First-principles data

Within PBE, BiSbSe$_3$ (space group Pnma) is found to have a lattice constant a of 12.76 Å, a lattice constant b of 4.099 Å, a lattice constant c of 11.59 Å, a density of 6.219 g/cm³, a mean distance to the nearest neighbour of 2.731 Å and a shortest distance between two atoms of 2.621 Å.
Within optB88-vdW, Zn$_3$CdS$_3$Se (space group Cm) is found to have a mean electron effective mass of 0.13 m_e.
Se substituting for Cl in rock-salt KCl (space group Fm-3m) (1 in 16) was studied in PET-OMat-S+D3(BJ) (machine-learned potential), where its substitution energy equals 3.47 eV.
Within r2SCAN, Vac$_{F}$ (q = 0) in a sheet of SrBiS$_2$F (20 atoms/cell) is found to have a height between the outermost atoms of 10.10 Å, a mean outward shift of the defect site's first shell of neighbours of 0.186 Å and a largest shift of a host atom of 0.409 Å.
Within PBEsol, CsK (space group P4/mmm) is found to have a density of states within about 0.2 eV of the Fermi level of 0.943 states/eV per atom and a mean Fermi velocity of 4.914 10⁵ m/s.
Within LDA, an ultrathin sheet of Zr$_2$SSe$_2$Te (space group Pm) (2 layers thick) (remark: doubtful) is found to have a density of states within about 0.2 eV of the Fermi level of 0.145 states/eV per atom.
SnGeSi$_2$O$_8$ (space group Pmmm) was studied in r2SCAN, where its volume equals 9.3 Å³/atom.
Within PBEsol, Cu substituting for Cd in rock-salt CdS (space group Fm-3m) (1 in 16) is found to have a substitution energy of 1.36 eV.
Ta$_2$AsP (space group Imm2) was studied in RPBE, where its density of states within about 0.2 eV of the Fermi level equals 0.133 states/eV per atom.
Within PBEsol, Al4N3F3 (space group C2) is found to have a lowest optical phonon at the zone centre (negative if imaginary) of 188.4 cm⁻¹.
Ru$_2$CoPtSi$_8$ (space group P2/m) was studied in r2SCAN (remark: doubtful: it includes the strain energy of another functional's geometry), where its formation energy equals -0.34 eV/atom.
Within PBE, SrAuAs (space group Cmcm) (with +3% equibiaxial strain parallel to (10-10) in the ordered crystal's frame) is found to have a calculated gap between filled and empty levels of 0.000 eV.
O$_{N}$ (site 2 of 4) in Si$_2$GeN$_4$ (space group P2$_1$/m) (1 out of 16) was studied in SevenNet-0 (machine-learned potential), where its substitution energy equals -1.17 eV.
Within LAK, an ultrathin sheet of 1T-SnSe$_2$ (space group P-3m1) (number of layers: 1) is found to have an ionization energy of 6.33 eV.
Within rVV10, Ge$_4$SeS$_3$ (space group R3m) is found to have a calculated band gap of 0.52 eV.
Within PBEsol+D3(BJ), an ultrathin sheet of Sb$_2$OS$_2$ (remark: doubtful: it includes the strain energy of another functional's geometry) is found to have a formation energy of -0.55 eV/atom.
Within LDA, beta-Al$_2$TiO$_5$ is found to have a mean electron effective mass of 2.27 m_e.
Cd$_4$ZnTe$_5$ (1 0 0) (space group Imm2) (slab thickness = 9.2 Å) was studied in HSE06, where its calculated band gap equals 2.21 eV. As measured, Cd0.8Zn0.2Te (alloy, F-43m) has an optical gap of 1.57 eV (300 K, transmission cut-on energy, optical transmission).
Cr$_{Mo}$ (site 1 of 2) in MoN (space group P6$_3$/mmc) (1 out of 16) was studied in PBEsol (remark: doubtful: it includes the strain energy of another functional's geometry), where its substitution energy equals 0.01 eV.
Sc$_2$TiSiO$_7$ (space group Cm) was studied in RPBE (remark: doubtful), where its hole mass (harmonic mean over directions) equals 4.835 m_e.
Within PBEsol, CsNiCl3 (space group P63/mmc) (remark: doubtful) is found to have a hole mass (harmonic mean over directions) of 1.568 m_e.
Cl$_{O}$ (next to 1 Al and 2 Nb) in AlNbO$_4$ (space group Pbcn) (1 out of 32) was studied in r2SCAN, where its lattice constant a equals 4.538 Å, its lattice constant b equals 11.29 Å, its lattice constant c equals 4.812 Å, its mean distance from the doped site to its 3 nearest neighbours equals 2.366 Å and its change in volume per atom equals 2.387 %.
Within r2SCAN, Al$_6$P$_2$As$_3$Sb (0 1 0) (space group Cm) (slab thickness = 18.2 Å) is found to have a calculated smallest direct gap of 1.765 eV.
α-Ca (1 1 0) (slab thickness = 13.5 Å) was studied in WC (remark: doubtful: it includes the strain energy of another functional's geometry), where its surface energy equals 0.59 J/m2.
Within r2SCAN, the (100) surface of AgCuIn2S4 (space group I-4) (8.4 Å film) (remark: doubtful: it includes the strain energy of another functional's geometry) is found to have a surface energy of 0.90 J/m2.
Within rSCAN, AlSb (1 1 0) (space group F-43m) (slab thickness = 17.6 Å) is found to have an electron affinity of 4.18 eV. Experiment gives it an electron affinity of 3.65 eV (single crystal, (110) face, photoelectric threshold minus gap).
Within PW91, the (110) surface of Fe (space group Fm-3m) (10.8 Å film) (remark: doubtful) is found to have a work function of 4.11 eV. In experiments on Fe (phase not stated), the work function is 4.5 eV (single crystal, (110) face, stepped surface).
CaH$_2$ (1 1 0) (space group Fm-3m) (slab thickness = 11.4 Å) was studied in LDA (remark: doubtful: it includes the strain energy of another functional's geometry), where its surface energy equals 0.73 J/m2.
A sheet of HfPtSSe3 (space group Cm) (4 layers) was studied in HSEsol (remark: doubtful), where its electron affinity equals 4.74 eV.
PbCdTe2 (space group R-3m) was studied in LDA, where its lowest optical phonon at the zone centre (negative if imaginary) equals 59.89 cm⁻¹.
Within PBE, orthorhombic FeTe$_2$ (0 1 0) (slab thickness = 15.6 Å) (remark: doubtful) is found to have a surface energy of 0.85 J/m2.
A neutral Mo vacancy (site 3 of 3) in WMo3STe7 (space group P3m1) (36-atom cell) was studied in rev-vdW-DF2, where its net spin moment of the cell equals 0.004 μB and its largest spin moment on one atom equals 0.003 μB.